Computed values

Calculations on a neutral V(Na) center in RbNaO (P4/nmm) (24-atom supercell, elemental reference states) with mBEEF (remark: doubtful: it includes the strain energy of another functional's geometry) yield a formation energy of 2.2 eV.
With DFT (PBEsol), we obtain for a neutral Zr-on-Pt antisite in Zr2PtS6 (P-3m1) (36-atom cell, from the pure elements) (remark: doubtful: it includes the strain energy of another functional's geometry) a formation energy of -2.8 eV.
With r2SCAN meta-GGA, we obtain for a neutral Ni(N) center in La2NiN2 (I4/mmm) (25-atom supercell, elemental reference states) a formation energy of 4.4 eV.
Calculations on a neutral V(Zr) center in ScZrPd4Ga2 (P-6m2) (32-atom supercell, elemental reference states) with HSE06 hybrid DFT (remark: doubtful: it includes the strain energy of another functional's geometry) yield a formation energy of 3.6 eV.
Calculations on a neutral V(O) center (next to 1 Al, 2 Ga and 1 Mg) in MgZnGa2Al2O8 (Imm2) (28-atom supercell, elemental reference states) with HSE06 hybrid DFT yield a formation energy of 5.9 eV.
Calculations on a neutral V(S) center (site 7 of 10) in TiSn3NbS10 (P3m1) (45-atom supercell, elemental reference states) with MACE-MPA-0 (machine-learned potential) (remark: doubtful: it includes the strain energy of another functional's geometry) yield a formation energy of 1.5 eV.
Calculations on a neutral Sr(Mn) center in Sr2MnTe2F2 (P-4m2) (28-atom supercell, elemental reference states) with HSE06 hybrid DFT (remark: doubtful: it includes the strain energy of another functional's geometry) yield a formation energy of -0.8 eV.
With N12, we obtain for a neutral H(i) center in Y2GeCl2 (R-3m) (35-atom supercell, elemental reference states) (remark: doubtful: it includes the strain energy of another functional's geometry) a formation energy of 0.3 eV.
With PBEsol+D3(BJ), we obtain for a neutral V(Al) center (site 2 of 6) in Al3PSb2 (P3m1) (36-atom supercell, elemental reference states) (remark: doubtful: it includes the strain energy of another functional's geometry) a formation energy of 3.5 eV.
With mBEEF, we obtain for a neutral Sc vacancy (next to 1 Au, 3 S and 2 Se) in Sc4AuSeS2 (P2/m) (32-atom cell, from the pure elements) (remark: doubtful: it includes the strain energy of another functional's geometry) a formation energy of 1.3 eV.
With DFT (PBEsol), we obtain for a neutral V-on-Ni antisite in V3Pt4Ni (Pmmm) (32-atom cell, from the pure elements) a formation energy of -0.8 eV.
Calculations on a neutral V(Se) center in BaAg2InSe4 (I-42m) (32-atom supercell, elemental reference states) with mBEEF (remark: doubtful: it includes the strain energy of another functional's geometry) yield a formation energy of 0.9 eV.
With HSE06 hybrid DFT, we obtain for a neutral Ga(Cu) center in CaCu2Ga3 (P6/mmm) (36-atom supercell, elemental reference states) (remark: doubtful: it includes the strain energy of another functional's geometry) a formation energy of 0.6 eV.
Calculations on a neutral P vacancy (site 2 of 3) in In6Al2N5P3 (Cm) (32-atom cell, from the pure elements) with DFT-LDA (remark: doubtful: it includes the strain energy of another functional's geometry) yield a formation energy of 1.4 eV.
Calculations on a neutral S(Bi) center in YTl2BiS4 (P2/m) (32-atom supercell, elemental reference states) with DFT (PBEsol) yield a formation energy of 2.7 eV.
With HSE06 hybrid DFT, we obtain for a neutral Ir vacancy in LaIr3Zn2 (P6/mmm) (36-atom cell, from the pure elements) (remark: doubtful: it includes the strain energy of another functional's geometry) a formation energy of 1.1 eV.
With r2SCAN+rVV10, we obtain for a neutral In(i) center in In3Se2S2 (R3m) (28-atom supercell, elemental reference states) a formation energy of -0.4 eV.
With r2SCAN meta-GGA, we obtain for a neutral V(Sb) center (site 1 of 2) in In3NPSb (Cm) (36-atom supercell, elemental reference states) a formation energy of 0.7 eV.
Calculations on a neutral O interstitial in In3Al3P4Sb2 (P1) (24-atom cell, from the pure elements) with rev-vdW-DF2 (remark: doubtful: it includes the strain energy of another functional's geometry) yield a formation energy of -2.0 eV.
With r2SCAN+D4, we obtain for a neutral Ga(P) center (site 4 of 7) in InGa4Al2P7 (R3m) (42-atom supercell, elemental reference states) (remark: doubtful: it includes the strain energy of another functional's geometry) a formation energy of 3.0 eV.
Calculations on a neutral Y(Zr) center in YZr2Cu9 (R-3m) (36-atom supercell, elemental reference states) with DFT (PBEsol) yield a formation energy of 0.0 eV.
Calculations on a neutral Cr(As) center (next to 3 Cr and 6 Ti) in TiCrAs (P-62m) (27-atom supercell, elemental reference states) with SOGGA (remark: doubtful: it includes the strain energy of another functional's geometry) yield a formation energy of 3.5 eV.
Calculations on a neutral As(Sb) center (site 1 of 4) in Al8As3Sb5 (Pm) (64-atom supercell, elemental reference states) with DFT (PBEsol) yield a formation energy of -0.6 eV.
With HSE06 hybrid DFT, we obtain for a neutral V(Br) center in RbO4Br (Pnma) (48-atom supercell, elemental reference states) a formation energy of 0.2 eV.
Calculations on a neutral H(i) center in NbVI6 (P-31m) (24-atom supercell, elemental reference states) with r2SCAN+D3(BJ) (remark: doubtful) yield a formation energy of 2.1 eV.
Calculations on a neutral Si-on-Sc antisite in Sc3Si5 (P31m) (24-atom cell, Sc-rich) with DFT (PBEsol) yield a formation energy of 4.7 eV.
With r2SCAN+D4+SOC, we obtain for a neutral V(In) center in BaIn4Ga3 (P4/mmm) (32-atom supercell, elemental reference states) (remark: doubtful: it includes the strain energy of another functional's geometry) a formation energy of 0.7 eV.
With MACE-MPA-0 (machine-learned potential), we obtain for a neutral V(Y) center in LaYAl2O6 (Imm2) (40-atom supercell, elemental reference states) a formation energy of 11.2 eV.
Calculations on a neutral V(Ge) center (site 3 of 3) in SnGe3SeTe3 (R3m) (32-atom supercell, elemental reference states) with PET-OMat-S (machine-learned potential) yield a formation energy of 0.3 eV.
With DFT (PBEsol), we obtain for a neutral V(Ga) center (site 4 of 6) in Ga6Al2N3As5 (P1) (32-atom supercell, elemental reference states) (remark: doubtful) a formation energy of 1.5 eV.
With MACE-MPA-0 (machine-learned potential), we obtain for a neutral V(N) center (site 1 of 3) in In2Al2N3P (Pm) (biaxial ε_∥ = -2.4%, (001) plane in the ordered lattice's basis, cell size 32 atoms, μ_i at pure-element values) a formation energy of -0.7 eV.
Calculations on a neutral Sc(Y) center in YSc2O4 (Cmcm) (42-atom supercell, elemental reference states) with DFT (PBEsol) yield a formation energy of 0.3 eV.